With r2SCAN+rVV10, we obtain for an antiparallel bilayer of SnSe2 with its upper layer shifted 1/6 of the cell's long diagonal from AbC CbA stacking (at -2% biaxial strain, sites lettered from the bottom, anions in capitals, AbC AcB is at 1/3) (remark: not checked against measurements) a total energy minus that of the AbC AcB-stacked structure of 50.55 meV per unit cell, a perpendicular distance between facing atomic planes of neighbouring layers of 3.590 Å and a dipole potential step (upper vacuum relative to lower vacuum) of 3.8 mV. With LDA, we obtain for an antiparallel bilayer of SnS2 on ZrS2 in AbC CbA stacking (sites lettered from the bottom, anions in capitals, strained to a common lattice) (remark: not checked against measurements) a total energy minus that of the AbC AcB-stacked structure of 72.76 meV per unit cell, a perpendicular distance between facing atomic planes of neighbouring layers of 3.439 Å and a dipole potential step (upper vacuum relative to lower vacuum) of 139.5 mV. With r2SCAN+rVV10, we obtain for antiparallel 2L HfS2 at the AbC AcB → AbC BaC sliding midpoint (sites lettered from the bottom, anions in capitals) (remark: not checked against measurements) a total energy minus that of the AbC AcB-stacked structure of 11.79 meV per unit cell and a perpendicular distance between facing atomic planes of neighbouring layers of 3.176 Å. With rev-vdW-DF2, we obtain for the HfSe2/HfSe2 bilayer in AbC CbA registry with the top layer rotated in plane by 180° (at -4% biaxial strain, sites lettered from the bottom, anions in capitals) (remark: not checked against measurements; rough, as the gap is nearly or fully closed; sensitive to the choice of valence shells) a total energy minus that of the AbC AcB-stacked structure of 64.08 meV per unit cell and a perpendicular distance between facing atomic planes of neighbouring layers of 3.571 Å. Calculations on an antiparallel bilayer of PtSe2 midway between AbC AcB and AbC BaC stacking (sites lettered from the bottom, anions in capitals) with LDA (remark: not checked against measurements) yield a total energy minus that of the AbC AcB-stacked structure of 36.81 meV per unit cell and a perpendicular distance between facing atomic planes of neighbouring layers of 2.805 Å. With rev-vdW-DF2, we obtain for an antiparallel bilayer of HfSe2 on ZrSe2 in AbC CbA stacking (sites lettered from the bottom, anions in capitals, strained to a common lattice) (remark: not checked against measurements; sensitive to the choice of valence shells) a total energy minus that of the AbC AcB-stacked structure of 69.85 meV per unit cell and a perpendicular distance between facing atomic planes of neighbouring layers of 3.595 Å. With r2SCAN+rVV10, we obtain for the ZrSe2/ZrSe2 bilayer in AbC CbA registry with the top layer rotated in plane by 180° (at +2% biaxial strain, sites lettered from the bottom, anions in capitals) (remark: not checked against measurements) a total energy minus that of the AbC AcB-stacked structure of 69.83 meV per unit cell and a perpendicular distance between facing atomic planes of neighbouring layers of 3.710 Å. With r2SCAN+rVV10, we obtain for an antiparallel bilayer of SnSe2 on HfSe2 with its upper layer shifted 7/12 of the cell's long diagonal from AbC CbA stacking (sites lettered from the bottom, anions in capitals, strained to a common lattice, AbC AcB is at 1/3) (remark: not checked against measurements) a total energy minus that of the AbC AcB-stacked structure of 15.33 meV per unit cell, a perpendicular distance between facing atomic planes of neighbouring layers of 3.260 Å and a dipole potential step (upper vacuum relative to lower vacuum) of -34.7 mV. Calculations on an antiparallel bilayer of PtS2 in AbC CbA stacking (at +4% biaxial strain, sites lettered from the bottom, anions in capitals) with r2SCAN+rVV10 (remark: not checked against measurements) yield a total energy minus that of the AbC AcB-stacked structure of 122.34 meV per unit cell and a perpendicular distance between facing atomic planes of neighbouring layers of 3.726 Å. With LDA, we obtain for an antiparallel PtSe2/HfS2 heterobilayer with AbC BaC stacking (PtSe2 on top) (sites lettered from the bottom, anions in capitals, strained to a common lattice) (remark: not checked against measurements) a total energy minus that of the AbC AcB-stacked structure of 21.63 meV per unit cell, a perpendicular distance between facing atomic planes of neighbouring layers of 2.943 Å, a dipole potential step (upper vacuum relative to lower vacuum) of -139.1 mV, a wavenumber of the rigid-layer shear mode of 11.1 cm⁻¹ and an interlayer breathing mode frequency in the rigid-layer approximation of 26.5 cm⁻¹. Calculations on an antiparallel bilayer of PtSe2 on SnS2 with its upper layer shifted 5/12 of the cell's long diagonal from AbC CbA stacking (sites lettered from the bottom, anions in capitals, strained to a common lattice, AbC AcB is at 1/3) with r2SCAN+rVV10 (remark: not checked against measurements) yield a total energy minus that of the AbC AcB-stacked structure of 10.87 meV per unit cell, a perpendicular distance between facing atomic planes of neighbouring layers of 3.140 Å and a dipole potential step (upper vacuum relative to lower vacuum) of 13.2 mV. With rev-vdW-DF2, we obtain for an antiparallel bilayer of SnS2 in AbC CbA stacking (at -2% biaxial strain, sites lettered from the bottom, anions in capitals) (remark: not checked against measurements; sensitive to the choice of valence shells) a total energy minus that of the AbC AcB-stacked structure of 74.08 meV per unit cell and a perpendicular distance between facing atomic planes of neighbouring layers of 3.674 Å. With HSE06-D3(BJ) on r2SCAN+rVV10 geometries, we obtain for an antiparallel bilayer of PtSe2 on ZrS2 in AbC BaC stacking (sites lettered from the bottom, anions in capitals, strained to a common lattice) (remark: not checked against measurements; sensitive to the layer spacing, which this method didn't relax) a total energy minus that of the AbC AcB-stacked structure of 18.28 meV per unit cell. With r2SCAN+rVV10, we obtain for an antiparallel bilayer of HfS2 on ZrS2 with its upper layer shifted 7/12 of the cell's long diagonal from AbC CbA stacking (sites lettered from the bottom, anions in capitals, strained to a common lattice, AbC AcB is at 1/3) (remark: not checked against measurements) a total energy minus that of the AbC AcB-stacked structure of 8.25 meV per unit cell, a perpendicular distance between facing atomic planes of neighbouring layers of 3.130 Å and a dipole potential step (upper vacuum relative to lower vacuum) of -4.8 mV.